Calculated properties

formula  space group  method  remark  result  lab value
W3Co20B6  Fm-3m  DFT-r2SCAN  -  electric field gradient V$_{zz}$ at B 0.36 ×10²¹ V/m²; EFG asymmetry parameter η at the B site 0.00; abs(C$_Q$) for B 0.352 MHz; highest nuclear quadrupole resonance frequency of boron 0.176 MHz  -
CaNi3As2  C2/m  DFT-r2SCAN  -  partial DOS of Ca 3d states at E$_F$ per eV and Ca atom 0.22; partial DOS of Ni 3d states at E$_F$ per eV and Ni atom 0.67; partial DOS of As 4s states at E$_F$ per eV and As atom 0.023; partial DOS of As 4p states at E$_F$ per eV and As atom 0.36  -
Fr$_3$Cu$_2$Br$_7$  No. 139  r2SCAN+rVV10  -  width of the photon-energy range with hyperbolic dispersion 0.22 eV; interband ε$_2$ averaged over 800–2500 nm 5.2  -
LaNiPdGe2  P4/nmm  DFT-r2SCAN  -  ⟨q$_{Bader}$⟩(La) 1.56 e; ⟨q$_{Bader}$⟩(Ni) -0.48 e; ⟨q$_{Bader}$⟩(Pd) -0.57 e; ⟨q$_{Bader}$⟩(Ge) -0.25 e  -
Sc$_2$ZrRh$_3$  No. 65  DFT-r2SCAN  -  average Bader volume per Sc atom 10.2 Å3; average Bader volume per Zr atom 13.1 Å3; average Bader volume per Rh atom 22.8 Å3  -
Sm$_3$Tb$_5$N$_8$  No. 166  DFT-r2SCAN  -  V/N 15.4 Å³/atom  -
La$_2$Zn$_4$AlSi$_3$  No. 115  DFT-r2SCAN  -  ε″ (interband, 3 eV) 18; ε″ (interband, 5 eV) 7.4  -
Ca$_6$Ga$_2$O  No. 14  DFT-HSE06  -  calculated band gap E$_g$ 0.00 eV  -
SrPt$_2$In$_2$  No. 11  DFT-r2SCAN  -  NN Pt–In separation 2.67 Å; NN Sr–Pt separation 3.10 Å  -
LaMg$_2$Ni$_3$  No. 191  DFT-r2SCAN  -  spectral reflectance R(λ) at 450 nm 49 %; spectral reflectance R(λ) at 550 nm 50 %; spectral reflectance R(λ) at 633 nm 50 %; spectral reflectance R(λ) at 650 nm 49 %  -
Sc2Mg2Ag2AuIn  P-4m2  DFT-r2SCAN  metallic, and in good metals electrons carry most of the heat  Pugh's ratio B/G 2.39; longitudinal speed of sound 4.21 km s⁻¹; shear wave velocity 2.18 km s⁻¹; average speed of sound 2.44 km s⁻¹; T$_{Debye}$ 271 K; lower limit of lattice thermal conductivity 0.66 W/(m K)  -
Mg$_3$RhSn$_2$  No. 71  DFT-r2SCAN  -  unscreened Drude ħω_p 5.33 eV; minimum Drude plasma frequency over polarization directions 3.35 eV; lowest plasmon energy 13.52 eV; quasi-static Q$_{LSPR}$ (−ε$_1$/ε$_2$) at 633 nm 0.16; solar absorptivity of the opaque material 40 %; T$_{lum}$ (film thickness 10 nm) 33 %  -
ScMn$_3$Rh$_3$P$_4$  No. 187  DFT-r2SCAN  -  ΔH$_f$ -0.91 eV per atom  -
Zr$_3$Ir$_2$Pd  No. 65  DFT-r2SCAN  -  V/N 18.0 Å³/atom  -
Zn$_2$CoTeO$_6$  No. 15  r2SCAN+U  -  average Bader volume per Zn atom 10.5 Å3; average Bader volume per Co atom 9.3 Å3; average Bader volume per Te atom 8.5 Å3; average Bader volume per O atom 12.7 Å3  -
Hf$_2$Zr$_2$N$_3$  No. 12  DFT-r2SCAN  -  abs(C$_Q$) for Zr 1.93 MHz; highest nuclear quadrupole resonance frequency of zirconium 0.556 MHz  -
TaMnRuIr  F-43m  DFT-r2SCAN  -  ε″ (interband, 0.5 eV) 43; ε″ (interband, 0.75 eV) 33; ε″ (interband, 1 eV) 31; ε″ (interband, 1.25 eV) 30; ε″ (interband, 1.5 eV) 23; ε″ (interband, 2 eV) 19  -
Sr$_2$Cu$_2$ZrS$_5$  No. 12  DFT-r2SCAN  -  effective mass of electrons 0.57 m_0  -
Zr$_3$NbN$_4$  No. 166  DFT-r2SCAN  -  electron occupation of the 4d subshell per zirconium atom 2.4; zirconium 4d band centre (filled states only, Fermi level at zero) -4.45 eV; electron occupation of the 4d subshell per niobium atom 3.5; niobium 4d band centre (filled states only, Fermi level at zero) -4.06 eV; electron occupation of the 2p subshell per nitrogen atom 4.1; nitrogen 2p band centre (filled states only, Fermi level at zero) -5.59 eV  -
Ta2RhSe6  C2/m  r2SCAN+rVV10  -  electric field gradient V$_{zz}$ at Rh 6.93 ×10²¹ V/m²; EFG asymmetry parameter η at the Rh site 0.65; electric field gradient V$_{zz}$ at Ta 7.22 ×10²¹ V/m²; EFG asymmetry parameter η at the Ta site 0.81; abs(C$_Q$) for Ta 553 MHz; highest nuclear quadrupole resonance frequency of tantalum 110 MHz  -
Fr$_2$RbCrF$_6$  No. 225  r2SCAN+U  -  average Bader volume per Fr atom 38.1 Å3; average Bader volume per Rb atom 23.5 Å3; average Bader volume per Cr atom 7.5 Å3; average Bader volume per F atom 15.2 Å3  -
RhPt$_3$  No. 123  DFT-r2SCAN  -  electron occupation of the 4d subshell per rhodium atom 8.1; rhodium 4d band centre (filled states only, Fermi level at zero) -2.91 eV; electron occupation of the 5d subshell per platinum atom 8.9; platinum 5d band centre (filled states only, Fermi level at zero) -3.48 eV  -
Fr$_2$CuCrS$_4$  No. 70  r2SCAN+rVV10  -  ⟨q$_{Bader}$⟩(Fr) 0.84 e; ⟨q$_{Bader}$⟩(Cu) 0.55 e; ⟨q$_{Bader}$⟩(Cr) 1.34 e; ⟨q$_{Bader}$⟩(S) -0.89 e  -
BaIrSn$_2$Ge  No. 107  DFT-r2SCAN  -  V/N 24.9 Å³/atom  -
Tl$_2$CeO$_2$F$_2$  No. 139  DFT-HSE06  -  calculated band gap E$_g$ 3.61 eV  -
KAuH2Cl8  P-1  r2SCAN+rVV10  -  NN H–Cl separation 1.30 Å; shortest Cl–Cl bond length 2.04 Å; NN Au–Cl separation 2.30 Å; NN K–Cl separation 3.19 Å  -
BaGeWO$_6$  No. 163  DFT-HSE06  -  calculated band gap E$_g$ 3.84 eV  -
Zr$_6$RuN$_4$  No. 63  DFT-r2SCAN  -  electric field gradient V$_{zz}$ at Ru -11.0 ×10²¹ V/m²; EFG asymmetry parameter η at the Ru site 0.70; abs(C$_Q$) for Ru 122 MHz; highest nuclear quadrupole resonance frequency of ruthenium 34.0 MHz  -
Sr2HfTcO6  Fm-3m  DFT-r2SCAN  -  average Bader volume per Sr atom 16.6 Å3; average Bader volume per Hf atom 9.5 Å3; average Bader volume per Tc atom 10.1 Å3; average Bader volume per O atom 13.2 Å3  -
Ta2NiSe6  C2/m  r2SCAN+rVV10  -  unscreened Drude ħω_p 1.91 eV; minimum Drude plasma frequency over polarization directions 0.32 eV; lowest plasmon energy 20.59 eV; solar absorptivity of the opaque material 64 %; T$_{lum}$ (film thickness 10 nm) 39 %; width of the photon-energy range with hyperbolic dispersion 0.20 eV  -
Ba$_3$FeNb$_2$O$_9$  No. 12  r2SCAN+U  -  magnetic moment 0.00 μ_B/atom  -
SnSe$_2$  No. 72  r2SCAN+rVV10  -  energy above the ground-state hull 113 meV/atom; cohesive energy of the solid 3.29 eV per atom; calculated density 4.70 g cm⁻³; heat of formation with spin-orbit effects included -0.327 eV per atom  SnSe2 (P-3m1): cohesive energy = 3.03 eV per atom (heats of formation), formation enthalpy = -124.7 kJ/mol, or -0.4308 eV/atom (298 K); SnSe2 (trigonal, P-3m1): density = 6.01 g/cm³